Calculated properties

La3MgAl (Cmcm) was studied in r2SCAN meta-GGA, where its net magnetization equals 0.00 μ_B/atom. hexagonal Ti4HgGaN2 (P-6m2) was studied in r2SCAN meta-GGA, where its calculated energy gap equals 0.00 eV. Within r2SCAN with spin–orbit coupling, KH3Se2O6 (Pbcn) is found to have a spin-orbit-induced spin splitting in the valence band of 0.00 meV, a k-linear spin-splitting coefficient of the valence band of 0.00 eV Å, a CB spin splitting of 0.00 meV and a conduction band spin splitting parameter αc of 0.00 eV Å. monoclinic Hf2Rh2BiAs (Pm) was studied in r2SCAN meta-GGA, where its formation energy from the elements equals -0.87 eV atom⁻¹. Within r2SCAN meta-GGA, triclinic Cu3Au6Zn2 (P-1) is found to have a maximum ρλ over the transport axes of 10.6 ×10⁻¹⁶ Ω m². hexagonal Y3Mg3CuZn2 (P-62m) was studied in r2SCAN meta-GGA, where its daylight transmittance of a 10 nm film equals 32 %, its spectral width of the hyperbolic regime equals 0.00 eV and its average interband contribution to Im(ε) in the 800–2500 nm range equals 34. NiRu2Pt (Pmma) was studied in r2SCAN meta-GGA, where its Ni-site Vzz equals -0.62 ×10²¹ V/m², its (Vxx − Vyy)/Vzz at the Ni site equals 0.57, its Ni quadrupolar coupling constant CQ (absolute value) equals 2.43 MHz and its highest Ni NQR frequency equals 1.28 MHz. tetragonal Ti4ZnGa5 (P4/m) was studied in r2SCAN meta-GGA, where its bare plasma frequency ωpl equals 3.21 eV, its root-mean-square Fermi velocity equals 3.38 ×10⁵ m/s, its product of electrical resistivity ρ and carrier mean free path λ equals 17.8 ×10⁻¹⁶ Ω m², its minimum plasma frequency equals 2.95 eV, its ħω_p (max) equals 3.34 eV and its ρ × λ (best axis) equals 17.3 ×10⁻¹⁶ Ω m². Within r2SCAN meta-GGA, orthorhombic Ba2OF2 (Ibam) is found to have a compression modulus of 37 GPa. cubic Fr2YInI6 (Fm-3m) was studied in r2SCAN+rVV10, where its Fr-site Vzz equals 0.00 ×10²¹ V/m², its Y-site Vzz equals 0.00 ×10²¹ V/m², its In-site Vzz equals 0.00 ×10²¹ V/m², its I-site Vzz equals 17.4 ×10²¹ V/m², its (Vxx − Vyy)/Vzz at the I site equals 0.00 and its I quadrupolar coupling constant CQ (absolute value) equals 289 MHz. Within r2SCAN shifted to the HSE06 gap, triclinic Ca2LaCu2GaO7 (P1) is found to have a zero-frequency electronic refractive index of 2.16, a high-frequency relative permittivity of 4.66, a n(589 nm) of 2.30, a static electronic birefringence of 0.348, an optical birefringence at 589 nm of 0.493 and a lowest photon energy with direct absorption coefficient α_dir ≥ 1 μm⁻¹ of 3.06 eV. Within r2SCAN+rVV10, monoclinic Ba2ThTiS6 (C2/m) is found to have a formation energy from the elements of -2.13 eV atom⁻¹. Within r2SCAN meta-GGA, monoclinic Ca6N3Se (P21/m) is found to have an electron count per formula unit in the interstitial region of 0.41. Within r2SCAN meta-GGA, trigonal LaYCu2Ga2 (P-3m1) is found to have a formation energy from the elements of -0.53 eV atom⁻¹. CaZr4Ru5 (P4/mmm) was studied in r2SCAN meta-GGA, where its compression modulus equals 150 GPa. trigonal ZnPtTeO6 (P-31c) was studied in r2SCAN meta-GGA, where its O-site Vzz equals -15.4 ×10²¹ V/m², its (Vxx − Vyy)/Vzz at the O site equals 0.27, its O quadrupolar coupling constant CQ (absolute value) equals 9.55 MHz and its highest O NQR frequency equals 2.83 MHz. Within r2SCAN+rVV10, trigonal HgGeAsBr (P3m1) is found to have a mean Bader basin volume V_Bader of Hg of 26.8 Å^3, a mean Bader basin volume V_Bader of Ge of 19.9 Å^3, a mean Bader basin volume V_Bader of As of 28.8 Å^3 and a mean Bader basin volume V_Bader of Br of 31.6 Å^3. LiZnRhF6 (P42nm) was studied in r2SCAN meta-GGA, where its average net Bader charge per Li atom equals 0.92 e, its average net Bader charge per Zn atom equals 1.54 e, its average net Bader charge per Rh atom equals 1.69 e and its average net Bader charge per F atom equals -0.69 e. Within r2SCAN meta-GGA, orthorhombic CaMg12Zn5 (Immm) is found to have an atomic volume of 21.3 Å^3/atom. monoclinic Ni2SbAs3 (Pm) was studied in r2SCAN meta-GGA, where its maximum ρλ over the transport axes equals 22.4 ×10⁻¹⁶ Ω m². tetragonal Mg2GaBi (P4/mmm) was studied in r2SCAN meta-GGA, where its distance between the nearest magnesium and bismuth atoms equals 3.14 Å and its distance between the nearest magnesium and gallium atoms equals 3.14 Å. RbK5Br6 (C2/m) was studied in r2SCAN+rVV10, where its effective mass of holes in a direction inclined at 4° to [101] equals 3.0 m_0, its mh* along b equals 3.0 m_0 and its effective mass of holes in a direction inclined at 4° to [10−1] equals 3.1 m_0. Within r2SCAN+rVV10 shifted to the HSE06 gap, triclinic C12H12CuN2O7S (P-1) is found to have a lowest photon energy with direct absorption coefficient α_dir ≥ 1 μm⁻¹ of 3.60 eV, a calculated absorption onset energy minus bandgap of 0.10 eV, a lowest photon energy with direct absorption coefficient α_dir ≥ 10 μm⁻¹ of 3.92 eV, a direct absorption coefficient at 589 nm of 0.00 per μm and a maximum theoretical PV efficiency for a 0.5-micrometer-thick absorber (direct absorption only) of 0.7 %. Within r2SCAN meta-GGA, rhombohedral Na3In3TeS8 (R-3m) is found to have an In quadrupolar coupling constant CQ (absolute value) of 20.1 MHz, a highest In NQR frequency of 3.12 MHz, a Te-site Vzz of 0.063 ×10²¹ V/m² and a (Vxx − Vyy)/Vzz at the Te site of 0.00.